Relaxed structures from a DFT study of Fe on Si's site at the Si core of the Lomer edge dislocation in SiC (F-43m)

They can include metastable forms and reference structures, such as a clean host or a free molecule. Learned potentials proposed many of the starting structures, and made any amorphous part.

The defect in the dipole's cell (C280FeSi279, net moment 4 μB), relaxed in r2SCAN:
560
Lattice="15.3561 -15.482 -1.5404 15.3562 15.482 1.5401 0 0 12.3218" pbc="T T T"
Si 15.316 -13.822 0
C 13.918 -12.655 0
C 16.97 -12.725 0
Si 15.746 -9.397 0
Si 18.826 -9.44 0
Si 12.737 -9.323 0
Si 9.729 -9.21 0.001
C 20.431 -8.35 0
C 14.275 -8.266 0
C 17.312 -8.303 0
C 8.187 -8.199 0.001
C 11.271 -8.212 0.001
Si 6.657 -5.174 0.007
Si 9.718 -5.175 0.007
Si 12.726 -5.073 0
Si 15.725 -4.988 0
Si 18.816 -4.947 0
Si 21.964 -4.878 0
Si 25.123 -4.878 0
C 5.191 -4.06 0.002
C 11.184 -4.061 0.003
C 14.154 -3.906 0
C 17.208 -3.86 0
C 20.336 -3.79 0
C 26.751 -3.791 0
C 23.544 -3.692 0
Si 7.05 -1.015 0.027
Si 9.323 -1.014 0.029
Si 4.189 -0.672 0.006
Si 12.185 -0.672 0.006
Si 1.133 -0.583 0.001
Si 15.242 -0.583 0.001
Si 18.35 -0.517 0
Si 28.737 -0.517 0
Si 21.548 -0.366 0
Si 25.539 -0.366 0
C 8.189 -4.223 0.092
C 15.069 -14.908 1.54
Si 14.075 -11.567 1.54
Si 17.123 -11.631 1.54
C 18.759 -10.557 1.541
C 15.664 -10.49 1.54
C 12.678 -10.379 1.54
Si 8.188 -7.188 1.543
Si 11.275 -7.196 1.544
Si 14.284 -7.197 1.54
Si 17.322 -7.191 1.54
Si 20.433 -7.201 1.54
Si 23.544 -7.205 1.54
C 6.635 -6.191 1.55
C 12.775 -6.12 1.54
C 15.784 -6.082 1.54
C 18.864 -6.073 1.54
C 21.987 -6.034 1.54
Si 5.257 -3.015 1.542
Si 11.118 -3.015 1.542
Si 14.035 -2.821 1.541
Si 17.091 -2.759 1.541
Si 20.253 -2.666 1.54
Si 26.834 -2.667 1.54
Si 23.544 -2.537 1.54
C 6.774 -2.042 1.548
C 9.601 -2.042 1.548
C 3.935 -1.758 1.54
C 12.44 -1.758 1.541
C 15.459 -1.671 1.54
C 18.555 -1.613 1.54
C 28.532 -1.613 1.54
C 21.769 -1.482 1.54
C 25.318 -1.482 1.54
Si 6.233 1.445 1.547
Si 10.141 1.445 1.547
Si 3.05 1.599 1.541
Si 13.325 1.598 1.541
Si 16.415 1.66 1.54
Si 19.437 1.755 1.54
Si 27.65 1.755 1.54
Si 22.255 2.083 1.54
Si 24.833 2.082 1.54
C 8.187 2.416 1.542
C 4.779 2.662 1.542
C 11.596 2.662 1.542
C 14.761 2.757 1.54
C 17.814 2.826 1.54
C 20.7 3.044 1.54
C 26.387 3.044 1.54
C 23.544 3.319 1.54
Si 6.622 5.949 1.54
Si 9.753 5.949 1.54
Si 12.905 6.042 1.54
Si 15.985 6.084 1.54
Si 18.994 6.159 1.54
Si 22.003 6.272 1.541
C 8.187 7.114 1.54
C 11.3 7.131 1.54
C 14.419 7.178 1.54
C 17.456 7.216 1.54
C 20.46 7.27 1.541
Si 19.005 10.409 1.54
Si 12.915 10.535 1.54
Si 16.006 10.493 1.54
C 14.523 11.622 1.54
C 17.577 11.576 1.54
C 9.741 -6.192 1.55
Si 8.187 -3.176 1.563
Si 15.315 -13.822 3.08
C 13.917 -12.656 3.08
C 16.969 -12.725 3.08
Si 15.747 -9.397 3.08
Si 18.826 -9.439 3.08
Si 12.739 -9.326 3.082
Si 9.73 -9.213 3.081
C 14.276 -8.266 3.08
C 17.312 -8.303 3.08
C 20.431 -8.35 3.08
C 8.187 -8.203 3.082
C 11.274 -8.217 3.083
Si 6.652 -5.167 3.083
Si 9.723 -5.167 3.083
Si 12.731 -5.073 3.081
Si 15.728 -4.989 3.081
Si 18.818 -4.947 3.08
Si 21.965 -4.878 3.08
Si 25.122 -4.878 3.08
C 8.188 -4.178 3.098
C 5.182 -4.059 3.081
C 11.193 -4.059 3.081
C 14.16 -3.907 3.08
C 17.211 -3.86 3.08
C 20.337 -3.79 3.08
C 26.75 -3.791 3.08
C 23.544 -3.692 3.08
Si 7.038 -1.033 3.086
Si 9.337 -1.033 3.086
Si 4.179 -0.676 3.082
Si 12.195 -0.676 3.082
Si 1.128 -0.584 3.081
Si 15.247 -0.584 3.081
Si 18.353 -0.517 3.081
Si 28.735 -0.517 3.08
Si 21.549 -0.366 3.08
Si 25.538 -0.366 3.08
C 5.897 0.383 3.083
C 10.477 0.383 3.083
C 2.801 0.515 3.081
C 13.574 0.516 3.081
C 16.662 0.574 3.08
C 19.759 0.67 3.08
C 27.328 0.67 3.08
C 22.725 1.065 3.08
C 24.362 1.065 3.08
Si 8.187 3.584 3.082
Si 4.906 3.767 3.082
Si 11.469 3.767 3.082
Si 14.608 3.85 3.081
Si 17.657 3.915 3.08
Si 20.609 4.096 3.08
Si 26.479 4.096 3.08
Si 23.544 4.284 3.08
C 6.596 4.788 3.081
C 9.779 4.788 3.081
C 12.972 4.924 3.081
C 16.067 4.991 3.08
C 19.053 5.103 3.08
C 22.013 5.265 3.08
C 25.075 5.265 3.08
Si 11.298 8.281 3.08
Si 14.409 8.29 3.08
Si 17.447 8.285 3.08
Si 20.457 8.287 3.084
C 9.744 9.448 3.08
C 12.867 9.408 3.08
C 15.947 9.4 3.08
C 18.957 9.363 3.08
Si 14.64 12.723 3.081
Si 17.696 12.661 3.081
C 16.272 13.811 3.081
C 15.069 -14.908 4.621
Si 14.076 -11.568 4.621
Si 17.124 -11.631 4.621
C 18.759 -10.557 4.62
C 15.665 -10.49 4.621
C 12.68 -10.381 4.621
Si 8.188 -7.19 4.621
Si 11.272 -7.193 4.621
Si 14.285 -7.197 4.621
Si 17.323 -7.191 4.621
Si 20.433 -7.201 4.621
Si 23.544 -7.205 4.621
C 6.64 -6.184 4.621
C 9.735 -6.184 4.621
C 12.775 -6.12 4.621
C 15.785 -6.082 4.621
C 18.865 -6.074 4.621
C 21.988 -6.034 4.621
Si 8.188 -3.172 4.621
Si 5.253 -3.016 4.621
Si 11.121 -3.016 4.621
Si 14.037 -2.822 4.621
Si 17.093 -2.759 4.621
Si 20.254 -2.666 4.621
Si 26.833 -2.667 4.621
Si 23.544 -2.537 4.621
C 6.771 -2.044 4.621
C 9.604 -2.044 4.621
C 3.932 -1.758 4.621
C 12.443 -1.758 4.621
C 15.461 -1.671 4.621
C 18.556 -1.613 4.621
C 28.531 -1.613 4.621
C 21.77 -1.482 4.621
C 25.317 -1.482 4.621
Si 6.234 1.442 4.621
Si 10.14 1.442 4.621
Si 3.049 1.599 4.621
Si 13.326 1.599 4.621
Si 16.416 1.66 4.621
Si 19.437 1.755 4.621
Si 27.65 1.755 4.62
Si 22.255 2.082 4.621
Si 24.833 2.082 4.621
C 8.187 2.415 4.621
C 4.779 2.66 4.621
C 11.595 2.66 4.621
C 14.761 2.757 4.621
C 17.814 2.826 4.621
C 20.7 3.044 4.62
C 26.387 3.044 4.62
C 23.544 3.318 4.62
Si 6.621 5.95 4.621
Si 9.753 5.95 4.621
Si 12.905 6.042 4.621
Si 15.984 6.084 4.621
Si 18.992 6.157 4.622
Si 22.002 6.269 4.622
C 8.187 7.114 4.621
C 11.3 7.132 4.621
C 14.419 7.179 4.621
C 17.456 7.216 4.621
C 20.458 7.266 4.623
Si 19 10.409 4.621
Si 12.913 10.534 4.621
Si 16.003 10.493 4.621
C 14.52 11.622 4.621
C 17.571 11.575 4.621
C 8.188 -4.178 6.144
Si 15.316 -13.822 6.161
C 13.918 -12.656 6.162
C 16.97 -12.725 6.161
Si 15.747 -9.397 6.161
Si 18.827 -9.44 6.161
Si 12.739 -9.326 6.16
Si 9.73 -9.213 6.16
C 20.431 -8.35 6.161
C 14.276 -8.266 6.161
C 17.312 -8.303 6.161
C 8.187 -8.203 6.16
C 11.273 -8.217 6.159
Si 6.652 -5.167 6.159
Si 9.723 -5.167 6.159
Si 12.731 -5.073 6.161
Si 15.728 -4.989 6.161
Si 18.818 -4.947 6.161
Si 21.965 -4.878 6.161
Si 25.122 -4.878 6.161
C 5.182 -4.059 6.161
C 11.193 -4.059 6.161
C 14.16 -3.907 6.161
C 17.211 -3.86 6.161
C 20.337 -3.79 6.161
C 26.75 -3.791 6.161
C 23.544 -3.692 6.161
Si 7.038 -1.033 6.156
Si 9.337 -1.033 6.156
Si 4.179 -0.676 6.16
Si 12.195 -0.676 6.16
Si 1.128 -0.584 6.161
Si 15.247 -0.584 6.161
Si 18.352 -0.517 6.161
Si 28.735 -0.517 6.161
Si 21.549 -0.366 6.161
Si 25.538 -0.366 6.161
C 5.897 0.383 6.159
C 10.477 0.383 6.159
C 2.801 0.516 6.161
C 13.574 0.516 6.161
C 16.662 0.574 6.161
C 19.759 0.67 6.161
C 27.328 0.67 6.161
C 22.725 1.065 6.161
C 24.362 1.065 6.161
Si 8.187 3.584 6.16
Si 4.906 3.767 6.16
Si 11.468 3.767 6.16
Si 14.607 3.85 6.161
Si 17.656 3.914 6.161
Si 20.608 4.095 6.161
Si 26.479 4.095 6.161
Si 23.544 4.283 6.161
C 6.596 4.788 6.161
C 9.779 4.788 6.161
C 12.972 4.924 6.161
C 16.066 4.991 6.161
C 19.051 5.101 6.161
C 22.012 5.263 6.161
C 25.075 5.263 6.161
Si 11.297 8.281 6.161
Si 14.408 8.29 6.161
Si 17.446 8.285 6.161
Si 20.459 8.289 6.161
C 9.743 9.448 6.161
C 12.866 9.408 6.161
C 15.946 9.4 6.161
C 18.956 9.362 6.161
Si 14.638 12.723 6.161
Si 17.694 12.66 6.161
C 16.27 13.811 6.161
C 15.072 -14.909 7.702
Si 14.075 -11.567 7.702
Si 17.124 -11.632 7.701
C 18.759 -10.558 7.701
C 15.665 -10.49 7.701
C 12.678 -10.379 7.702
Si 8.188 -7.188 7.698
Si 11.275 -7.196 7.697
Si 14.284 -7.197 7.702
Si 17.322 -7.191 7.702
Si 20.433 -7.201 7.701
Si 23.544 -7.205 7.701
C 6.635 -6.191 7.692
C 9.741 -6.192 7.692
C 12.775 -6.12 7.701
C 15.784 -6.082 7.702
C 18.864 -6.073 7.701
C 21.987 -6.034 7.701
Si 8.187 -3.176 7.679
Si 5.257 -3.015 7.699
Si 11.117 -3.015 7.699
Si 14.035 -2.821 7.701
Si 17.091 -2.759 7.701
Si 20.253 -2.666 7.701
Si 26.834 -2.667 7.701
Si 23.544 -2.537 7.701
C 6.774 -2.042 7.694
C 9.6 -2.042 7.694
C 3.935 -1.758 7.701
C 12.44 -1.758 7.701
C 15.459 -1.671 7.701
C 18.555 -1.613 7.701
C 28.532 -1.613 7.701
C 21.769 -1.481 7.701
C 25.318 -1.482 7.701
Si 6.233 1.445 7.695
Si 10.14 1.445 7.695
Si 3.05 1.599 7.701
Si 13.325 1.598 7.701
Si 16.415 1.66 7.702
Si 19.437 1.755 7.702
Si 27.65 1.755 7.701
Si 22.255 2.082 7.701
Si 24.833 2.082 7.701
C 8.187 2.416 7.699
C 4.779 2.662 7.699
C 11.596 2.661 7.7
C 14.761 2.757 7.702
C 17.813 2.826 7.702
C 20.7 3.044 7.702
C 26.387 3.043 7.702
C 23.544 3.318 7.702
Si 6.622 5.949 7.701
Si 9.753 5.949 7.701
Si 12.904 6.042 7.702
Si 15.984 6.084 7.702
Si 18.992 6.157 7.7
Si 22.002 6.269 7.7
C 8.187 7.114 7.701
C 11.3 7.131 7.702
C 14.419 7.178 7.702
C 17.455 7.216 7.702
C 20.458 7.266 7.699
Si 19 10.409 7.701
Si 12.913 10.534 7.701
Si 16.003 10.493 7.701
C 14.52 11.622 7.701
C 17.571 11.575 7.701
Si 15.316 -13.822 9.242
C 13.918 -12.656 9.242
C 16.971 -12.725 9.241
Si 15.746 -9.397 9.242
Si 18.826 -9.44 9.241
Si 12.737 -9.323 9.242
Si 9.729 -9.21 9.241
C 20.431 -8.351 9.241
C 14.275 -8.266 9.242
C 17.312 -8.303 9.242
C 8.187 -8.199 9.241
C 11.271 -8.212 9.241
Si 6.657 -5.174 9.235
Si 9.718 -5.175 9.235
Si 12.726 -5.073 9.241
Si 15.725 -4.988 9.242
Si 18.816 -4.947 9.242
Si 21.964 -4.878 9.241
Si 25.123 -4.878 9.241
C 8.189 -4.222 9.15
C 5.191 -4.06 9.24
C 11.184 -4.061 9.239
C 14.154 -3.906 9.242
C 17.208 -3.86 9.242
C 20.336 -3.79 9.241
C 26.751 -3.791 9.241
C 23.544 -3.692 9.241
Si 7.05 -1.014 9.214
Si 9.322 -1.014 9.213
Si 4.189 -0.672 9.236
Si 12.184 -0.672 9.236
Si 1.133 -0.583 9.241
Si 15.241 -0.583 9.241
Si 18.35 -0.517 9.241
Si 28.737 -0.517 9.241
Si 21.548 -0.366 9.242
Si 25.539 -0.366 9.241
C 5.894 0.388 9.233
C 10.481 0.387 9.233
C 2.804 0.513 9.242
C 13.57 0.513 9.242
C 16.659 0.573 9.242
C 19.758 0.67 9.242
C 27.329 0.67 9.242
C 22.725 1.065 9.242
C 24.362 1.065 9.242
Si 8.187 3.581 9.241
Si 4.907 3.765 9.241
Si 11.467 3.765 9.242
Si 14.607 3.85 9.242
Si 17.656 3.915 9.242
Si 20.608 4.096 9.242
Si 26.479 4.096 9.242
Si 23.544 4.284 9.242
C 6.596 4.786 9.242
C 9.778 4.787 9.242
C 12.971 4.923 9.242
C 16.066 4.991 9.242
C 19.053 5.103 9.242
C 22.013 5.265 9.242
C 25.075 5.265 9.242
Si 11.298 8.28 9.242
Si 14.409 8.29 9.242
Si 17.447 8.285 9.242
Si 20.457 8.287 9.238
C 9.744 9.448 9.242
C 12.867 9.408 9.242
C 15.947 9.4 9.242
C 18.957 9.363 9.242
Si 14.639 12.723 9.241
Si 17.696 12.661 9.241
C 16.272 13.811 9.242
C 15.072 -14.909 10.781
Si 14.074 -11.567 10.782
Si 17.124 -11.632 10.782
C 18.759 -10.558 10.782
C 15.664 -10.49 10.782
C 12.678 -10.378 10.782
Si 8.188 -7.187 10.782
Si 11.269 -7.191 10.782
Si 14.283 -7.197 10.782
Si 17.322 -7.191 10.782
Si 20.433 -7.201 10.782
Si 23.544 -7.205 10.782
C 6.643 -6.181 10.782
C 9.733 -6.182 10.782
C 12.773 -6.119 10.782
C 15.783 -6.082 10.782
C 18.864 -6.073 10.782
C 21.987 -6.034 10.782
Fe 8.187 -3.221 10.782
Si 5.292 -3.034 10.782
Si 11.081 -3.037 10.782
Si 14.018 -2.826 10.782
Si 17.085 -2.759 10.782
Si 20.251 -2.667 10.782
Si 26.836 -2.667 10.782
Si 23.544 -2.537 10.782
C 6.798 -1.973 10.782
C 9.575 -1.975 10.782
C 3.974 -1.754 10.782
C 12.398 -1.755 10.782
C 15.442 -1.67 10.782
C 18.549 -1.612 10.782
C 28.538 -1.613 10.782
C 21.768 -1.482 10.782
C 25.32 -1.482 10.782
Si 6.235 1.438 10.782
Si 10.139 1.438 10.782
Si 3.05 1.598 10.782
Si 13.324 1.598 10.782
Si 16.414 1.66 10.782
Si 19.437 1.755 10.782
Si 27.65 1.755 10.782
Si 22.255 2.082 10.782
Si 24.833 2.082 10.782
C 8.187 2.412 10.782
C 4.781 2.659 10.782
C 11.594 2.658 10.782
C 14.76 2.756 10.782
C 17.813 2.826 10.782
C 20.7 3.044 10.782
C 26.387 3.044 10.782
C 23.544 3.319 10.782
Si 6.622 5.949 10.782
Si 9.753 5.949 10.782
Si 12.904 6.041 10.782
Si 15.985 6.084 10.782
Si 18.994 6.159 10.782
Si 22.003 6.272 10.781
C 8.187 7.114 10.782
C 11.3 7.131 10.782
C 14.419 7.178 10.782
C 17.456 7.216 10.782
C 20.46 7.27 10.781
Si 19.005 10.409 10.782
Si 12.915 10.535 10.782
Si 16.006 10.493 10.782
C 14.523 11.622 10.782
C 17.577 11.576 10.782
C 5.894 0.388 12.331
C 10.481 0.387 12.33
C 2.804 0.513 12.321
C 13.57 0.513 12.321
C 16.659 0.573 12.322
C 19.758 0.67 12.322
C 27.329 0.67 12.322
C 22.725 1.065 12.322
C 24.362 1.065 12.322
Si 8.187 3.581 12.322
Si 4.907 3.765 12.322
Si 11.468 3.765 12.322
Si 14.607 3.85 12.322
Si 17.657 3.915 12.322
Si 20.609 4.097 12.322
Si 26.478 4.097 12.322
Si 23.544 4.285 12.322
C 6.596 4.786 12.322
C 9.779 4.786 12.322
C 12.971 4.923 12.322
C 16.067 4.991 12.322
C 19.053 5.104 12.322
C 22.013 5.266 12.322
C 25.074 5.266 12.322
Si 11.298 8.28 12.322
Si 14.409 8.29 12.322
Si 17.448 8.285 12.322
Si 20.462 8.291 12.322
C 9.744 9.448 12.322
C 12.867 9.408 12.322
C 15.948 9.4 12.322
C 18.959 9.363 12.322
Si 14.646 12.723 12.322
Si 17.712 12.657 12.322
C 16.288 13.812 12.322
